Calculated properties

Formula & Symmetry & Theory & Result \\
\hline
LaFeNiAs$_2$ & I$\bar{4}$m2 & DFT-r2SCAN & ħω_p 2.23 eV; RMS Fermi velocity 2.44 ×10⁵ m/s; ρ·λ 25.9 ×10⁻¹⁶ Ω m²; ω$_p$,min 1.96 eV; maximum Drude plasma frequency 2.36 eV; ρλ along the most favorable axis 23.5 ×10⁻¹⁶ Ω m² \\
Y2MnRh4Ge3 & P-4m2 & DFT-r2SCAN & ħω_p 2.18 eV; RMS Fermi velocity 2.50 ×10⁵ m/s; ρ·λ 31.2 ×10⁻¹⁶ Ω m²; ω$_p$,min 1.67 eV; maximum Drude plasma frequency 2.40 eV; ρλ along the most favorable axis 26.9 ×10⁻¹⁶ Ω m² \\
U3Sb4 & I-43d & r²SCAN+rVV10 & ħω_p 1.21 eV; RMS Fermi velocity 1.54 ×10⁵ m/s; ρ·λ 55.7 ×10⁻¹⁶ Ω m²; current spin polarization 14 % \\
ScMnNiSi2 & I-4m2 & DFT-r2SCAN & ħω_p 1.93 eV; RMS Fermi velocity 2.07 ×10⁵ m/s; ρ·λ 31.2 ×10⁻¹⁶ Ω m²; ω$_p$,min 1.79 eV; maximum Drude plasma frequency 2.17 eV; ρλ along the most favorable axis 24.7 ×10⁻¹⁶ Ω m² \\
Ti$_5$InGa$_2$ & I4/mcm & DFT-r2SCAN & ħω_p 1.86 eV; RMS Fermi velocity 2.13 ×10⁵ m/s; ρ·λ 32.2 ×10⁻¹⁶ Ω m²; ω$_p$,min 1.80 eV; maximum Drude plasma frequency 1.90 eV; ρλ along the most favorable axis 31.7 ×10⁻¹⁶ Ω m² \\
Pd$_6$GaGe & I$\bar{4}$2m & DFT-r2SCAN & ħω_p 3.89 eV; RMS Fermi velocity 4.58 ×10⁵ m/s; ρ·λ 15.3 ×10⁻¹⁶ Ω m²; ω$_p$,min 3.01 eV; maximum Drude plasma frequency 4.26 eV; ρλ along the most favorable axis 12.6 ×10⁻¹⁶ Ω m² \\
RbCoPaS$_3$ & Cmcm & DFT-r2SCAN & ħω_p 0.70 eV; RMS Fermi velocity 1.42 ×10⁵ m/s; ρ·λ 160 ×10⁻¹⁶ Ω m²; ω$_p$,min 0.18 eV; maximum Drude plasma frequency 1.09 eV; ρλ along the most favorable axis 71.8 ×10⁻¹⁶ Ω m² \\
Co6AlGe & P4/mmm & DFT-r2SCAN & ħω_p 5.22 eV; RMS Fermi velocity 4.30 ×10⁵ m/s; ρ·λ 9.34 ×10⁻¹⁶ Ω m²; ω$_p$,min 5.18 eV; maximum Drude plasma frequency 5.23 eV; ρλ along the most favorable axis 9.07 ×10⁻¹⁶ Ω m² \\
Zr$_2$MnIr$_3$ & R$\bar{3}$m & DFT-r2SCAN & ħω_p 2.79 eV; RMS Fermi velocity 2.43 ×10⁵ m/s; ρ·λ 17.3 ×10⁻¹⁶ Ω m²; ω$_p$,min 2.62 eV; maximum Drude plasma frequency 3.09 eV; ρλ along the most favorable axis 15.1 ×10⁻¹⁶ Ω m² \\
CaIr4B4 & P42/n & DFT-r2SCAN & ħω_p 3.06 eV; RMS Fermi velocity 2.88 ×10⁵ m/s; ρ·λ 17.9 ×10⁻¹⁶ Ω m²; ω$_p$,min 1.74 eV; maximum Drude plasma frequency 4.70 eV; ρλ along the most favorable axis 8.45 ×10⁻¹⁶ Ω m² \\
Hf$_2$AgIn$_3$ & P4/mmm & DFT-r2SCAN & ħω_p 4.48 eV; RMS Fermi velocity 5.78 ×10⁵ m/s; ρ·λ 15.6 ×10⁻¹⁶ Ω m²; ω$_p$,min 3.90 eV; maximum Drude plasma frequency 4.75 eV; ρλ along the most favorable axis 14.3 ×10⁻¹⁶ Ω m² \\
NbAuGaAl & Pmmm & DFT-r2SCAN & ħω_p 4.67 eV; RMS Fermi velocity 7.82 ×10⁵ m/s; ρ·λ 20.1 ×10⁻¹⁶ Ω m²; ω$_p$,min 4.49 eV; maximum Drude plasma frequency 4.77 eV; ρλ along the most favorable axis 19.2 ×10⁻¹⁶ Ω m² \\
CrNiRh$_2$ & I4/mmm & DFT-r2SCAN & ħω_p 5.28 eV; RMS Fermi velocity 3.65 ×10⁵ m/s; ρ·λ 6.88 ×10⁻¹⁶ Ω m²; ω$_p$,min 4.59 eV; maximum Drude plasma frequency 5.59 eV; ρλ along the most favorable axis 6.16 ×10⁻¹⁶ Ω m² \\
Ba$_2$Pt$_2$In$_3$Sn & Cm & DFT-r2SCAN & ħω_p 3.57 eV; RMS Fermi velocity 5.02 ×10⁵ m/s; ρ·λ 20.7 ×10⁻¹⁶ Ω m²; ω$_p$,min 3.07 eV; maximum Drude plasma frequency 4.09 eV; ρλ along the most favorable axis 16.3 ×10⁻¹⁶ Ω m² \\
CaAgIn2 & Cmcm & DFT-r2SCAN & ħω_p 4.42 eV; RMS Fermi velocity 8.33 ×10⁵ m/s; ρ·λ 21.8 ×10⁻¹⁶ Ω m²; ω$_p$,min 3.77 eV; maximum Drude plasma frequency 4.90 eV; ρλ along the most favorable axis 17.4 ×10⁻¹⁶ Ω m² \\
Y$_2$Ti$_4$Ga$_3$C$_3$ & C2/c & DFT-r2SCAN & ħω_p 2.58 eV; RMS Fermi velocity 3.35 ×10⁵ m/s; ρ·λ 25.5 ×10⁻¹⁶ Ω m²; ω$_p$,min 1.47 eV; maximum Drude plasma frequency 3.05 eV; ρλ along the most favorable axis 18.2 ×10⁻¹⁶ Ω m² \\
Zr$_6$NiSe$_2$ & P$\bar{6}$2m & DFT-r2SCAN & ħω_p 2.97 eV; RMS Fermi velocity 3.66 ×10⁵ m/s; ρ·λ 21.7 ×10⁻¹⁶ Ω m²; ω$_p$,min 1.16 eV; maximum Drude plasma frequency 4.88 eV; ρλ along the most favorable axis 8.14 ×10⁻¹⁶ Ω m² \\
TiCu$_5$In$_2$ & P4/mmm & DFT-r2SCAN & ħω_p 3.16 eV; RMS Fermi velocity 4.23 ×10⁵ m/s; ρ·λ 23.0 ×10⁻¹⁶ Ω m²; ω$_p$,min 2.96 eV; maximum Drude plasma frequency 3.26 eV; ρλ along the most favorable axis 22.7 ×10⁻¹⁶ Ω m² \\
ScMg$_2$Au & F$\bar{4}$3m & DFT-r2SCAN & ħω_p 3.31 eV; RMS Fermi velocity 4.40 ×10⁵ m/s; ρ·λ 21.6 ×10⁻¹⁶ Ω m² \\
KRuP & P4/nmm & r²SCAN+rVV10 & ħω_p 2.61 eV; RMS Fermi velocity 4.54 ×10⁵ m/s; ρ·λ 34.5 ×10⁻¹⁶ Ω m²; ω$_p$,min 1.78 eV; maximum Drude plasma frequency 2.94 eV; ρλ along the most favorable axis 29.7 ×10⁻¹⁶ Ω m² \\
Nb$_5$Ge$_3$ & I4/mcm & DFT-r2SCAN & ħω_p 2.78 eV; RMS Fermi velocity 3.29 ×10⁵ m/s; ρ·λ 22.8 ×10⁻¹⁶ Ω m²; ω$_p$,min 2.75 eV; maximum Drude plasma frequency 2.79 eV; ρλ along the most favorable axis 21.3 ×10⁻¹⁶ Ω m² \\
Mg$_2$NiGe$_2$ & C2/m & DFT-r2SCAN & ħω_p 4.72 eV; RMS Fermi velocity 6.93 ×10⁵ m/s; ρ·λ 16.3 ×10⁻¹⁶ Ω m²; ω$_p$,min 3.59 eV; maximum Drude plasma frequency 5.68 eV; ρλ along the most favorable axis 11.9 ×10⁻¹⁶ Ω m² \\
V$_5$W$_4$Zn & P4/mmm & DFT-r2SCAN & ħω_p 4.32 eV; RMS Fermi velocity 3.78 ×10⁵ m/s; ρ·λ 11.1 ×10⁻¹⁶ Ω m²; ω$_p$,min 2.10 eV; maximum Drude plasma frequency 5.07 eV; ρλ along the most favorable axis 8.19 ×10⁻¹⁶ Ω m² \\
SrTaO$_3$ & P4/mbm & DFT-r2SCAN & ħω_p 4.89 eV; RMS Fermi velocity 7.06 ×10⁵ m/s; ρ·λ 14.7 ×10⁻¹⁶ Ω m²; ω$_p$,min 4.81 eV; maximum Drude plasma frequency 5.06 eV; ρλ along the most favorable axis 14.0 ×10⁻¹⁶ Ω m² \\